Simulation summary

At the PBEsol level, monoclinic (P21/c) ZrO2 with Ge on 6.25% of the cation sites (clamped to the polar phase's (001) plane at +3% biaxial strain, in its own lowest orientation, one quasi-random Zr30Ge2O64 cell) (remark: not checked against measurements) shows a tr(ε^S)/3 (static, relative) of 20.8, a clamped out-of-plane static permittivity, with the long and twofold axes both in the film plane of 22.6, a mean electronic dielectric constant of 5.25, a smallest principal value of εr^S (static) of 18.1, an intermediate principal component of the static permittivity tensor (clamped) of 21.6 and a highest principal component of the static clamped-strain permittivity of 22.7.
According to TASK, interstitial H near the interface of nitrided SiO2 on 4H-SiC(11-20) (3.8 Å into the amorphous SiO2 from interface 2, bonded to 1 N at charge +1, bonded to 1 Si at charge -1) (remark: one site in one model; a metastable level in HSE06; the same calculation in HSE06 missed its lab check) has a (0/-1) charge transition level above the VBM of 4H-SiC of 0.68 eV.
According to rev-vdW-DF2, cyclo[CH(O)CH₂CHCHCHCH]_ad + O_ad → cyclo[CCHCH₂CH(O)CHCH]_ad + OH_ad on the (10-15) surface of Ru has a TS C···H distance (bond cleavage) of 1.41 Å, a r(H···O) of the newly forming bond in the transition structure of 1.23 Å, a rigid-slab imaginary frequency at the first-order saddle point, given as a positive number of 1450 cm^-1, a net charge on the adsorbate at the saddle point (Bader partitioning) of -1.65 e and a ZPE correction to Ea,fwd of -0.20 eV.
At the CCSD(T)//ωB97X-D3(BJ) level, the bimolecular oxidative-addition reaction between CuCl(g) and HI(g) producing CuHClI(g) (remark: the same calculation in ωB97M-V missed its lab check on transition metals' reaction enthalpies; a large T1 diagnostic; a species has a lower, rearranged form; a species is a high-lying triplet, not what would really form) shows a ΔHr(T = 298 K) of 121.3 kJ mol⁻¹.
At the r²SCAN+rVV10 level, Y-substituted GaN in the layered hexagonal phase, kept flat, with Y at 33.3% cation-site occupancy (clamped to the wurtzite phase's (0001) plane at 0% biaxial strain, one quasi-random Ga32Y16N48 cell) (remark: not checked against measurements) shows a lattice parameter a of 3.398 Å and a lattice constant c of 5.181 Å.
According to PBEsol, the nonpolar orthorhombic Pbcn polymorph of HfO₂ at cation fractions of 6.25% Gd and 6.25% Nb (stress-free, one quasi-random Hf28Gd2Nb2O64 cell) (remark: not checked against measurements) has a smallest pseudocubic lattice constant of 4.933 Å, a second-longest pseudocubic lattice parameter of 5.203 Å and a pseudocubic long-axis length of 5.716 Å.
According to PBEsol, In at the coincidence interface of Cu(111) with Si-terminated 3C-SiC(111) (one solute atom per 0.72 nm², matched at 13:9 surface cells, rotated by 13.9°, SiC strained by -1.4% and -1.4%) (remark: not checked against measurements; an idealized interface, with no sites tried inside the SiC) has a solute segregation energy to the lowest-energy site from a substitutional site in bulk Cu (negative if bound) of -0.05 eV.
At the RPBE//rev-vdW-DF2 level, RuCl₃ adsorbed on the Al-terminated RuAl(100) surface (remark: the same calculation in rev-vdW-DF2 missed its lab check on binding energies; a bond is so stretched that an adsorbate may be little more than its pieces; some starts fell apart, so it may be short-lived) shows a harmonic free energy of adsorption at 10 Pa and 200 °C of -3.30 eV, a harmonic free energy of adsorption at 10 Pa and 300 °C of -3.01 eV and a harmonic free energy of adsorption at 10 Pa and 400 °C of -2.73 eV.
At the r²SCAN-D4/SMD//B3LYP-D4 with no outer waters level, the aqueous conversion of [Ti(C6H4O2)2(H2O)2] (distorted octahedral, singlet, ligand bound by 4 phenolic O) to [Ti(C6H4O2)(C6H5O2)(OH)(H2O)] (octahedral, singlet, ligand bound by 3 phenolic O and 1 phenolic OH, protonated at coordinated phenolic O) (balanced by liquid water; ligand, in any protonation state: catecholate) (remark: not checked against measurements) shows a standard Gibbs energy difference (products − reactants) at 25 °C of 3.5 kJ mol⁻¹.
According to r²SCAN+rVV10, Ta(NMe2)5 adsorbed on TiN(111), with a full layer of O in the places of the next N (coverage 0.68 per nm², intact) (remark: partly dissociated, with a bond stretched by over 18%; an idealized termination; a bond of the surface opens) has a surface deformation energy of 1.56 eV, an energy cost of distorting the adsorbate from its free geometry to its adsorbed geometry of 1.37 eV, an interaction energy between the deformed adsorbate and the deformed surface of -4.80 eV and an E_ads,nl (nonlocal dispersion part of the adsorption energy) of -0.76 eV.
At the HSE06 level, interstitial hydrogen near the SiO₂-on-Si₀.₇₅Ge₀.₂₅(001) interface, Si₀.₇₅Ge₀.₂₅ strained to Si (8.3 Å into the Si0.75Ge0.25 from interface 1, bonded to 1 Ge + 1 Si at charge +1, bonded to 1 Si at charge -1) (remark: one site in one model; shallow levels aren't counted) shows a preferred charge state in the p-type limit (Fermi level at the Si₀.₇₅Ge₀.₂₅ VBM) of 1 e and a stable charge state at the CBM of Si₀.₇₅Ge₀.₂₅ of -1 e.
At the r²SCAN+rVV10 level, AlN (wurtzite), B content 16.7% of cation sites ((0001) film at -1% biaxial strain, one quasi-random Al40B8N48 cell) (remark: not checked against measurements) shows an ε11^S (static, ⊥ c) of 8.34 and a static dielectric constant along c at fixed strain of 10.20.
According to PBEsol + non-self-consistent spin-orbit coupling on rescaled r²SCAN geometries, a free-standing (111) slab, 1.09 nm thick, of cubic ruthenium monosilicide [Pm-3m] (13 atomic layers, both faces Si-terminated, 300 K, current along [10-1]) (remark: not checked against measurements) has a ballistic Landauer conductance per unit width at μ − EF = -0.2 eV of 8.33 G₀/nm, a ballistic Landauer conductance per unit width at μ − EF = -0.1 eV of 7.38 G₀/nm, a ballistic Landauer conductance per unit width at μ − EF = +0.1 eV of 6.17 G₀/nm and a ballistic Landauer conductance per unit width at μ − EF = +0.2 eV of 6.09 G₀/nm.
According to HSE06 + Boltzmann transport with a constant mean free path, cubic YAg [Pm-3m] (r2SCAN structure) (remark: the same calculation in r2SCAN missed its lab check) has an ordinary Hall effect (OHE) coefficient at 295 K (weak field, negative for electrons) of 1.02 ×10⁻¹⁰ m³/C.
According to LAK on r²SCAN geometries, an O atom (bonded to 4 Zn at 1.92 to 2.14 Å) in amorphous 1:3:6 indium-gallium-zinc oxide (defect-free, quenched sample 4) (remark: such values missed their lab check; a learned potential made the glass) has a ¹⁷O NMR quadrupolar coupling parameter C_Q of -1.30 MHz.
At the HSE06 on r²SCAN geometries level, an O atom (bonded to 2 In and 1 Zn; 3.02 Å from the defect) at interstitial H (charge -1; as H on metal; nearest metals In at 1.8 Å, Zn at 2.1 Å, In at 2.6 Å, Zn at 2.8 Å and In at 3.0 Å) in amorphous 4:1:1 indium-gallium-zinc oxide (remark: such values missed their lab check; a learned potential made the glass; usually not the lowest form at this charge) shows a ¹⁷O NMR quadrupolar coupling parameter C_Q of 5.59 MHz.
At the ωB97M-V/SMD//B3LYP-D4 level, H₃PO₄-induced Si–H bond breaking in the silicon model cluster Si(SiH₃)₃–H in water (3 further explicit waters, etchant at 1 mol/L, direct path with no adduct) (remark: this method missed its lab check) shows a G(reactant complex) − G(separated reactants) at 25 °C of 24.8 kJ mol⁻¹, a ΔG‡ vs. separated reactants (Si–O formation, Si–H cleavage, 2 H transfers, 25 °C) of 117.6 kJ mol⁻¹ and a free energy of the product complex with respect to the isolated reactants at 25 °C of -19.5 kJ mol⁻¹.
At the r2SCAN level, cleavage through a sheet of Ga on Cu sites in the (111) plane of Cu [Fm-3m] (4.52 Ga per nm² or 1 per 4 primitive cells of the plane, neutral cell, cut between atomic planes 2.06 Å apart, with Ga in the crystal before cleaving) shows a Bader charge on Ga of 0.28 e, a minimum Ga-Cu distance of 2.527 Å and a sheet-normal dilatation of 0.11 Å.
At the scalar-relativistic ωB97M-V level, the Fe–Bi pair (neutral atoms, isolated) (lowest electronic state found, relative to the separate atoms) (remark: not checked against measurements) shows a pair interaction energy at an interatomic distance of 0.35 Å of 7729.6 eV, a pair interaction energy at an interatomic distance of 0.4 Å of 5290.0 eV, a pair interaction energy at an interatomic distance of 0.45 Å of 3749.1 eV, a pair interaction energy at an interatomic distance of 0.5 Å of 2716.5 eV, a pair interaction energy at an interatomic distance of 0.6 Å of 1459.8 eV and a pair interaction energy at an interatomic distance of 0.7 Å of 820.6 eV.
At the HSE06 ΔSCF on r²SCAN+rVV10 geometries level, a surface O atom (bonded to Si, and to Si of the adsorbate; 0.1 Å above the adsorbate-free surface's top heavy atom) beside the adsorbed product of the step O-SiMe2(NMe2)* + iPrOH → O-SiMe2(OiPr)* + HNMe2 (earlier: SiMe2(NMe2)2 binds at O-H and loses NMe2 as HNMe2) on α-cristobalite SiO₂(101) with 4.9 Q³ silanols/nm² (coverage 0.61 per nm²) (remark: its lab check passed, but had no case like this; the product may have lower forms) shows a binding energy Eb of the oxygen 1s level with respect to the vacuum level of the surface without adsorbates (calibrated to one measured line) of 537.82 eV and an O 1s BE shift from the substrate signal of -0.13 eV.
At the harmonic transition-state theory on rev-vdW-DF2 level, the reaction TiCpCl2* → TiCpCl* + Cl* on Si-terminated C49-TiSi2(021) (axes a < c < b) (remark: this method missed its lab check on barriers; the surface itself rearranges; a much lower path may exist) shows a log10 of the rate constant of the forward reaction in s⁻¹ at 200 °C of 2.2, a log10 of the rate constant of the forward reaction in s⁻¹ at 300 °C of 4.1, a log10 of the rate constant of the forward reaction in s⁻¹ at 400 °C of 5.5 and a log10 of the reverse rate coefficient in s⁻¹ per surface site at 300 °C, for unit coverages of the reacting species of 3.3.
According to B2GP-PLYP-D3(BJ)//ωB97X-D3(BJ), the gas-phase dissociation C2F6 → C2F5 + F (parent molecule: hexafluoroethane) (remark: not checked against measurements) has a BDE at 0 K of 5.24 eV.
According to HSE06, Tc on Zr's site in monoclinic ZrO2 [P21/c] (in its lowest form at each charge) (remark: not checked against measurements) has a (-/0) CTL above the VBM of 3.91 eV, a pressure coefficient of the (0/-1) charge transition level with respect to the valence band edge of 12 meV/GPa and a shift per unit pressure of the (0/-1) trap depth measured from the conduction band edge, EC − ET of -15 meV/GPa.
According to RPBE//rev-vdW-DF2, SiCl₂F₂_ad → SiClF₂_ad + Cl_ad on IrSi (011) (Si-terminated, axes b < a < c) has an ETS relative to the gas-phase reactant of 1.21 eV.
According to LDA, antipolar orthorhombic Pbca HfO₂ with a titanium cation fraction of 6.25% (clamped to the polar phase's (111) plane at +3% biaxial strain, in its own lowest orientation, one quasi-random Hf30Ti2O64 cell) (remark: not checked against measurements) has an energy difference from the polar Pca2_1 film, E − E_film(Pca2_1) of 7.2 meV per formula unit.
According to PBE0-D3(BJ), gaseous SeFCl has a molecular dipole moment of 1.55 D, an energy of the highest occupied molecular orbital of -7.08 eV, a calculated energy difference between the LUMO and the HOMO of 4.68 eV, a zero-point correction of 8.0 kJ mol⁻¹, a S⦵(298 K) of 289 J/(mol K) and a harmonic IR peak position of the most intense band of 680 cm^-1.
According to PBE0-D3(BJ)//ωB97X-D3(BJ), the reaction CH₂CHO(g) + e⁻ → C₂H₃⁺(g) + O(g) + 2e⁻ (parent molecule: vinoxy radical) (remark: not checked against measurements) has a thermochemical threshold at 0 K of 14.20 eV.
According to r²SCAN+rVV10//rev-vdW-DF2, Ir(EtCp)(chd) adsorbed on Ir(211) precovered with 1.6 (EtCp) per nm² (1.82 nm² cell, chd: 1,3-cyclohexadiene) (remark: the same calculation in rev-vdW-DF2 missed its lab check on clean surfaces; it binds differently on the clean surface) has an adsorption energy difference from the bare surface (positive if weaker) of 2.06 eV.
At the rev-vdW-DF2 level, the Cu_Si defect 3.5 Å beneath the Ni-terminated (100) surface of δ-Ni₂Si (axes b < a < c) (remark: this method missed its lab check on pure metals; the clean slab may be magnetic) shows a ΔE_sub (Cu from Cu(s), Si to Si(s)) of 1.69 eV.
At the RPBE//r²SCAN+rVV10 level, the etch step (*Si)3SiF + H(g) → (*Si)2SiHF + *Si• (H• breaking the Si-Si back bond) on Si(111), with one F on each top Si atom (1.15 nm² cell) (remark: r2SCAN+rVV10 missed its lab check on barriers; its electronic state is in doubt; semilocal DFT tends to lower or remove radicals' barriers; the saddle may be that of another motion) shows an activation barrier in the reverse direction of 0.92 eV.
According to rev-vdW-DF2, SiCl3CH2CHCH2 adsorbed on Ni/Si-terminated NiSi(111) (remark: this method missed its lab check) has an E_ads (negative if bound) of -1.80 eV and a formation energy relative to CH₄(g), SiH₄(g), HCl(g) and H₂(g) of -1.37 eV.
At the a collision-limit estimate on ωB97M-V//PBE0-D3(BJ) level, the gas-phase reaction SbI → Sb + I (remark: not checked against measurements) shows a log10 of the upper-bound first-order rate constant (s⁻¹) in the high-pressure limit at 200 °C of -6.8, a log10 of the upper-bound first-order rate constant (s⁻¹) in the high-pressure limit at 300 °C of -3.1 and a log10 of the upper-bound first-order rate constant (s⁻¹) in the high-pressure limit at 400 °C of -0.5.